First-principles data

Task: estimate the r²SCAN result for neutral Vac_Co (next to 12 Co) in TaCo₇ (Fm-3m) (cell size N_atoms = 32).
Answer: density of states within about 0.4 eV of the Fermi level 0.692 states/eV per atom, spin polarisation near the Fermi level -71.97 % and largest spin moment on one atom 2.076 μB

Task: estimate the GGA-PBEsol result for Ag_Zn (next to 4 Ca and 4 La) in CaLa₂Zn₃ (P4/mmm) (1 out of 12).
Answer: substitution energy -0.08 eV

Task: estimate the HISS result for the (010) Cd₂Hg₃S₃Se₂ surface (Imm2) (slab thickness = 8.5 Å).
Answer: calculated band gap 1.94 eV

Task: estimate the r²SCAN+rVV10 result for TiNiCuAl (F-43m).
Answer: density of states within about 0.2 eV of the Fermi level 0.479 states/eV per atom and mean Fermi velocity 3.310 10⁵ m/s

Task: estimate the HSE12 result for a neutral O interstitial in Na2GeO3 (Cm) (36-atom cell).
Answer: calculated widest gap near the Fermi level 4.696 eV and calculated gap between filled and empty levels 4.696 eV

Task: estimate the r²SCAN+rVV10 result for Na substituting for Nb in fergusonite YNbO4 (C2/c) (1 in 4).
Answer: net spin moment of the cell 4 μB and largest spin moment on one atom 0.701 μB

Task: estimate the GGA-PBEsol result for the (10-11) surface of Sc4HfAl2 (R-3m) (8.2 Å film).
Answer: work function 2.97 eV

Task: estimate the PET-OMat-S (machine-learned potential) result for Y₃Ir₂AgIn₃ (P-62m).
Answer: bulk modulus 90 GPa